Computed values

r²SCAN gives the (0001) surface of akimotoite (MgSiO3) [R-3] (4.6 Å film) a γ_surf of 1.29 J m-2. GGA-PBEsol gives a (110)-oriented tetragonal CoCuAl2 surface [#123] (6.0 Å film) a γ_surf of 1.80 J m-2. PET-MAD-S 1.6 (machine-learned potential) predicts that a (100)-oriented tetragonal MoGeSi surface [#107] (8.2 Å film) has a γ_surf of 2.39 J m-2. GGA-PBEsol gives a (001)-oriented cubic NbAl12 surface [#204] (7.6 Å film) a γ_surf of 1.17 J m-2. GGA-PBEsol predicts that a (010)-oriented orthorhombic CaHfPt2 surface [#38] (10.1 Å film) (remark: doubtful: it includes the strain energy of another functional's geometry) has a γ_surf of 1.55 J m-2. GGA-PBE predicts that a (010)-oriented orthorhombic In4GaPAs4 surface [#44] (8.4 Å film) (remark: doubtful: it includes the strain energy of another functional's geometry) has a γ_surf of 0.47 J m-2. PET-OMAD-S (machine-learned potential) predicts that a (10-10)-oriented trigonal CuAl3 surface [#164] (7.2 Å film) has a γ_surf of 0.77 J m-2. MACE-MPA-0 (machine-learned potential) gives a (11-20)-oriented hexagonal Au2AgPd surface [#187] (8.7 Å film) a γ_surf of 1.02 J m-2. GGA-PBE predicts that the (110) face of galena (PbS) (12.7 Å film) has a γ_surf of 0.28 J m-2. GGA-PBEsol predicts that a (111)-oriented cubic NiSi2 surface [#225] (9.4 Å film) has a γ_surf of 1.21 J m-2. GGA-PBEsol predicts that a (100)-oriented tetragonal In5PAs4 surface [#119] (4.3 Å film) has a γ_surf of 0.48 J m-2. PET-OMat-S (machine-learned potential) gives the (110) surface of MgTiAgTl [F-43m] (12.0 Å film) a γ_surf of 0.74 J m-2.